DFT results

Task: estimate the PBEsol result for CaMgAgGaSe4 [I-4].
Answer: average volume per atom 27.1 Å³/atom

Q: What does HISS give for rhombohedral Sn4Ti6Hf [R-3m, rhombohedral]?
A: The DOS near E_F (about ±0.4 eV) is 0.665 states/eV per atom.

Q: What does optB86b-vdW give for orthorhombic ZrAl2O5 [Cmcm, orthorhombic]?
A: The hole effective mass (harmonic mean over directions) is 1.158 m₀.

Q: What does PBEsol give for triclinic Cu4Si2Te3Se3 [P1, triclinic]?
A: The average volume per atom is 22.8 Å³/atom.

Q: What does mBEEF give for the neutral N self-interstitial (N_i) in monoclinic InScYN3 [P2/m, monoclinic] (24-atom supercell, referenced to the pure elements) (remark: doubtful: it includes the strain energy of another functional's geometry)?
A: The formation energy E_f is 2.49 eV.

Task: estimate the r2SCAN+rVV10 result for In on the vanadium site (In_V) in tetragonal MoVO5 [P4/n, tetragonal] (substitution level 1/4).
Answer: total spin magnetic moment of the cell 2 μ_B and highest spin moment of any atom 0.641 μ_B

Task: estimate the r2SCAN+D4 result for monoclinic In2Te2S3 [C2/m, monoclinic] (remark: doubtful: it includes the strain energy of another functional's geometry).
Answer: mixing enthalpy with respect to C2/m In2Te5 and C2/m In2S5 -26.33 meV atom⁻¹

Task: estimate the r2SCAN+D3(BJ)+SOC result for the (100) surface of LaRhGa [P4/nmm] (10.7 Å film).
Answer: electron work function 3.20 eV

Q: What does HSE06+D3(BJ) give for a neutral Br-on-Cl antisite in InClBr2 [C2] (32-atom cell)?
A: The computed largest E_g near the Fermi energy is 3.862 eV and the computed energy separation between the highest filled and lowest empty states is 3.862 eV.

Q: What does HSE06 give for the (010) surface plane of orthorhombic W2Ta3C5 [Immm, orthorhombic] (slab thickness = 6.6 Å) (remark: doubtful: it includes the strain energy of another functional's geometry)?
A: The specific surface energy is 1.52 J m⁻².

Task: estimate the LDA result for YNbSi [P4/nmm].
Answer: DOS near E_F (about ±0.2 eV) 1.056 states/eV per atom

Task: estimate the HSE06 result for the (110) surface of Sn2SSe2Te [Imm2] (16.3 Å film).
Answer: DOS near E_F (about ±0.2 eV) 0.181 states/eV per atom

Task: estimate the MS-PBEl result for Ge on the Nb site (Ge_Nb) in cubic perovskite NbBaO3 (substitution level 1/8) (remark: doubtful).
Answer: DOS near E_F (about ±0.4 eV) 0.266 states/eV per atom

Task: estimate the SOGGA result for trigonal Ni2CoV3Si3 [P3m1, trigonal].
Answer: DOS near E_F (about ±0.2 eV) 0.828 states/eV per atom

Task: estimate the r2SCAN result for the (010) surface plane of orthorhombic Al4TaTi [Cmcm, orthorhombic] (slab thickness = 18.2 Å).
Answer: DOS near E_F (about ±0.2 eV) 0.432 states/eV per atom

Task: estimate the HSE06 result for the (010) surface plane of monoclinic In2S3 [P21/m, monoclinic] (slab thickness = 13.6 Å).
Answer: valence band maximum below the vacuum level 6.54 eV